Simulation summary

rhombohedral Li₄Pu₃AsS₈ (R3̄m, No. 166) by r2SCAN shifted to the HSE06 gap => refractive index at long wavelengths 2.63, electronic permittivity 6.90, refractive index at 589 nm 2.96, birefringence at long wavelengths 0.298, birefringence at 589 nm 0.510, onset of direct absorption at 1 per μm 2.25 eV
monoclinic Ag₂As₂O₇ (C2/c, No. 15) by r2SCAN shifted to the HSE06 gap => refractive index at long wavelengths 2.40, electronic permittivity 5.78, refractive index at 589 nm 3.96, birefringence at long wavelengths 1.066, birefringence at 589 nm 3.394, onset of direct absorption at 1 per μm 2.21 eV
orthorhombic ScRhO₃ (Pnma, No. 62) by r2SCAN shifted to the HSE06 gap => refractive index at long wavelengths 2.60, electronic permittivity 6.78, refractive index at 589 nm 2.78, birefringence at long wavelengths 0.101, birefringence at 589 nm 0.115, Abbe number 11
triclinic K₂SrTh₂Mo₆O₂₄ (P1̄, No. 2) by r2SCAN shifted to the HSE06 gap => refractive index at long wavelengths 2.12, electronic permittivity 4.52, refractive index at 589 nm 2.19, birefringence at long wavelengths 0.059, birefringence at 589 nm 0.068, Abbe number 22
cubic C₃H₃MnNaO₆ (P2₁3, No. 198) by r2SCAN+U+rVV10 shifted to the HSE06 gap => refractive index at long wavelengths 1.49, electronic permittivity 2.22, refractive index at 589 nm 1.50, Abbe number 49, onset of direct absorption at 1 per μm 5.22 eV, calculated onset above band gap 0.18 eV
orthorhombic CsGdMgS₃ (Cmcm, No. 63) by r2SCAN+rVV10 shifted to the HSE06 gap => refractive index at long wavelengths 2.08, electronic permittivity 4.32, refractive index at 589 nm 2.16, birefringence at long wavelengths 0.087, birefringence at 589 nm 0.107, Abbe number 18
orthorhombic Ba₂SeF₂ (Fddd, No. 70) by r2SCAN+rVV10 shifted to the HSE06 gap => refractive index at long wavelengths 1.92, electronic permittivity 3.69, refractive index at 589 nm 1.99, birefringence at long wavelengths 0.020, birefringence at 589 nm 0.030, Abbe number 19
triclinic C₃₀H₂₂Co₂N₄O₁₀ (P1̄, No. 2) by r2SCAN+rVV10 shifted to the HSE06 gap => refractive index at long wavelengths 1.84, electronic permittivity 3.37, refractive index at 589 nm 1.89, birefringence at long wavelengths 0.446, birefringence at 589 nm 0.513, Abbe number 20